Simulation summary

Calculations on orthorhombic ordered GaAs0.5Sb0.5 (Pmm2) (+1.2% biaxial strain in the (100) plane) with PBE yield a volume of 27.3 Å³/atom.
Calculations on Chevrel phase CaMo6S8 (+1.6% uniaxial strain along [0001], other dimensions held) with PBEsol (remark: doubtful) yield a density of states within about 0.4 eV of the Fermi level of 0.461 states/eV per atom.
In experiments on HfC (Fm-3m), the Debye temperature is 549 K (calorimetric, per gram-atom of alloy, low-temperature heat capacity). With MACE-MPA-0 (machine-learned potential), we obtain for rock-salt hafnium monocarbide a longitudinal speed of sound in a polycrystal of 6.677 km/s, a transverse speed of sound in a polycrystal of 4.037 km/s and an elastic Debye temperature of 571.3 K.
Calculations on wolframite-type scandium orthotantalate (P2/c) (-1.5% uniaxial strain along [001]) with r2SCAN yield a longest distance from O to its first shell of neighbours of 2.188 Å and a mean transverse strain of 0.467 %.